Q: What does r2SCAN give for an O atom (bonded to 3 In; 3.42 Å from the defect) at interstitial H (charge +1; as a hydroxyl; nearest metals Zn at 2.3 Å, Zn at 2.4 Å, In at 2.6 Å, In at 2.8 Å and In at 2.9 Å) in amorphous InZnO_x (In/Zn = 1/3) (remark: such values missed their lab check; a learned potential made the glass)?
A: The NQCC C_Q for ¹⁷O is 4.80 MHz and the electric field gradient asymmetry parameter is 0.21.

Task: estimate the r2SCAN result for an O atom (bonded to 3 Ga at 1.84 to 2.03 Å) in amorphous Ga2O3 (no defects, quench #5) (remark: such values missed their lab check; a learned potential made the glass).
Answer: NQCC C_Q for ¹⁷O 5.69 MHz and electric field gradient asymmetry parameter 0.30

Q: What does HSE06 on r²SCAN geometries give for an O atom (bonded to 1 Ga and 3 Zn; 2.01 Å from the defect) at interstitial H (charge -1; as a hydroxyl; nearest metals Zn at 2.4 Å, Zn at 2.4 Å, Zn at 2.4 Å, Ga at 2.6 Å and In at 2.7 Å) in non-crystalline In–Ga–Zn oxide with [In]:[Ga]:[Zn] = 5:1:6 (remark: such values missed their lab check; a learned potential made the glass; it may ionize in a larger cell; metals trap two of the electrons, and in HSE06 such forms are almost never as stable as charge +1; includes a lasting rearrangement of the glass)?
A: The NQCC C_Q for ¹⁷O is -2.51 MHz.

Task: estimate the HSE06 on r²SCAN geometries result for an O atom (bonded to 3 In and 1 Zn at 2.04 to 2.28 Å) in amorphous In-Zn oxide (In:Zn = 1:1) (defect-free, quenched sample 7) (remark: such values missed their lab check; a learned potential made the glass).
Answer: NQCC C_Q for ¹⁷O 2.28 MHz

Task: estimate the r2SCAN result for an O atom (bonded to 1 In and 2 Ga at 1.82 to 2.22 Å) in non-crystalline In–Ga–Zn oxide with [In]:[Ga]:[Zn] = 2:3:1 (no defects, quench #3) (remark: such values missed their lab check; a learned potential made the glass).
Answer: NQCC C_Q for ¹⁷O 5.08 MHz and electric field gradient asymmetry parameter 0.47

Q: What does r2SCAN give for an O atom (bonded to 1 In and 3 Zn; 3.22 Å from the defect) at an O vacancy holding one H (charge +1; as H on metal; the missing O was bonded to 3 In and 2 Zn; nearest metals Zn at 1.9 Å, In at 2.1 Å, In at 2.5 Å, In at 2.7 Å and Zn at 2.7 Å) in amorphous In-Zn oxide (In:Zn = 1:2) (remark: such values missed their lab check; a learned potential made the glass; the sign means little, as η is near 1)?
A: The NQCC C_Q for ¹⁷O is -2.61 MHz and the electric field gradient asymmetry parameter is 0.92.

Q: What does r2SCAN give for an O atom (bonded to 2 In and 2 Ga; to 2 In and 1 Ga without the defect; 3.02 Å from the defect) at an O vacancy (charge +2; the missing O was bonded to 1 In and 2 Ga; nearest metals Ga at 2.1 Å, Ga at 2.2 Å, In at 2.9 Å, In at 3.3 Å and Ga at 3.4 Å) in amorphous InGaO_x (In/Ga = 1/2) (remark: such values missed their lab check; a learned potential made the glass)?
A: The NQCC C_Q for ¹⁷O is 1.89 MHz and the electric field gradient asymmetry parameter is 0.79.

Task: estimate the HSE06 on r²SCAN geometries result for an O atom (bonded to 1 In, 1 Ga and 1 Zn at 1.82 to 2.07 Å) (the higher in coupling of 2 such) in a-InGaZnO4 (cooling rate 3 K/ps) (no defects, quench #6) (remark: such values missed their lab check; a learned potential made the glass).
Answer: NQCC C_Q for ¹⁷O 6.05 MHz

Q: What does LAK on r²SCAN geometries give for an O atom (bonded to 1 Ga and 3 Zn; 2.55 Å from the defect) at an O vacancy (charge 0; the missing O was bonded to 1 Ga and 3 Zn; nearest metals Ga at 1.4 Å, Zn at 1.6 Å, Zn at 2.2 Å, Zn at 2.3 Å and Zn at 3.2 Å) in amorphous GaZnO_x (Ga/Zn = 1/2) (remark: such values missed their lab check; a learned potential made the glass)?
A: The NQCC C_Q for ¹⁷O is 2.89 MHz.

Task: estimate the r2SCAN result for an O atom (bonded to 3 Ga; 3.51 Å from the defect) at interstitial H (charge +1; as a hydroxyl; nearest metals Ga at 2.4 Å, Ga at 2.5 Å, Ga at 2.7 Å, Ga at 2.7 Å and In at 3.5 Å) in amorphous InGaO_x (In/Ga = 1/5) (remark: such values missed their lab check; a learned potential made the glass; includes a lasting rearrangement of the glass).
Answer: NQCC C_Q for ¹⁷O 5.04 MHz and electric field gradient asymmetry parameter 0.76

Q: What does r2SCAN give for an O atom (bonded to 2 Ga and 1 Zn; 3.21 Å from the defect) at an O vacancy (charge 0; the missing O was bonded to 3 Ga; nearest metals Ga at 1.5 Å, Ga at 1.6 Å, Ga at 2.8 Å, Ga at 3.1 Å and Ga at 3.7 Å) in amorphous GaZnO_x (Ga/Zn = 5/1) (remark: such values missed their lab check; a learned potential made the glass; the sign means little, as η is near 1)?
A: The NQCC C_Q for ¹⁷O is 5.25 MHz and the electric field gradient asymmetry parameter is 0.98.

Q: What does r2SCAN give for an O atom (bonded to 3 In and 1 Zn at 1.96 to 2.21 Å) in amorphous InZnO_x (In/Zn = 2/1) (no defects, quench #4) (remark: such values missed their lab check; a learned potential made the glass)?
A: The NQCC C_Q for ¹⁷O is 1.76 MHz and the electric field gradient asymmetry parameter is 0.56.